1. Ti3Fe2Cu (P4/mmm): r²SCAN (remark: metallic, and in good metals electrons carry most of the heat) ratio of bulk to shear moduli (K/G) 2.09, longitudinal wave velocity 5.67 km s⁻¹, transverse speed of sound 3.06 km s⁻¹, mean acoustic wave velocity 3.42 km s⁻¹, θD 425 K, glass limit of κ_lat 1.1 W/mK
2. KTlBa2I6 (R3): r²SCAN+rVV10 ⟨V_Bader⟩(K) 23.0 Å³, ⟨V_Bader⟩(Tl) 34.4 Å³, ⟨V_Bader⟩(Ba) 30.1 Å³, ⟨V_Bader⟩(I) 59.3 Å³
3. SnZnIrSr (R3m, #160): r²SCAN abs(CQ) for Zn 32.1 MHz, highest Zn NQR frequency 9.63 MHz, Vzz(Sn) 2.76 ×10²¹ V/m², asymmetry parameter of the electric field gradient at Sn 0.00
4. ZnRh₄Ca₂As₃ (P4̄m2, #115): r²SCAN bulk elastic modulus 130 GPa
5. RuMgAs (Pnma, #62): r²SCAN single-crystal elastic constant C44 40.2 GPa, single-crystal elastic constant C55 65.2 GPa, single-crystal elastic constant C66 40.7 GPa
6. HfPbTl₂Se₄ (C2/c, #15): r²SCAN+rVV10 single-crystal elastic constant C46 11.6 GPa
7. MoTlCsBr₆ (P3̄1c, #163): r²SCAN+U+rVV10 hull distance 88 meV atom⁻¹, calculated density 4.23 g/cm^3, ΔHf (incl. SOC) -1.028 eV/atom
8. Ir₃Mo (Pmmn, #59): r²SCAN ⟨V_Bader⟩(Mo) 11.6 Å³, ⟨V_Bader⟩(Ir) 15.4 Å³